Simulation summary

| Formula | lab value | Functional | Calculated VBM–CBM gap [eV] |
|---|---|---|---|
| chalcopyrite zinc germanium arsenide | band gap 1.15 eV (chalcopyrite, 300 K) | HSE | 1.0 |